DFT results

Crystal	System	Functional	Remark	Barrier for the same area of wall without the defect [eV]
O vacancy at the 180° domain wall on (010) in polar orthorhombic (Pca2₁) HfO<sub>2</sub>	with the tetragonal pattern kept and the polar layers in register, at -2% biaxial strain across the polar axis, charge +2, defect at (0.25, 0.75, 0.25) of the non-polar parent's cell, 3-fold O site, one defect per 52 Å² of wall, wall moving with oxygen staying in its cation tetrahedron	r2SCAN+rVV10	not checked against measurements	0.163
paired Y_Hf and V_O at the 180° DW on (100) in o-HfO<sub>2</sub> (Pca2_1)	tetragonal component reversed, polar layers kept in register, charge +1, sites (0, 0, 0) and (-0.25, -0.25, -0.25) in fractional coordinates of the non-polar parent cell, O site coordination 3, 51 Å² of wall for each defect, switching path with O crossing the cation plane	HSE06 on r2SCAN+rVV10 geometries	not checked against measurements	0.097
P substituting for Hf at the 180° domain wall on (010) in ferroelectric orthorhombic (Pca2_1) Hf<sub>0.5</sub>Zr<sub>0.5</sub>O<sub>2</sub>	X<sub>2</sub>^- mode changes sign across the DW, polar layers unshifted (locally Pbca), [001] layered cation ordering, q = +1, site (0, 0, 0) in the nonpolar reference cell, 1 defect/53 Å² of DW, DW motion by O shifts across the cation plane	HSE06 on r2SCAN+rVV10 geometries	not checked against measurements	0.849
N substituting for O at the 180° domain wall on (010) in ferroelectric orthorhombic (Pca2_1) ZrO<sub>2</sub>	tetragonal mode in phase across the wall, in-register polar layers, -1 charge state, defect position (0.25, 0.75, 0.25) in nonpolar parent cell units, O site of coordination number 3, one defect every 54 Å² of wall, non-crossing wall motion (O within its cation tetrahedron)	PBEsol on r2SCAN+rVV10 geometries	not checked against measurements	0.098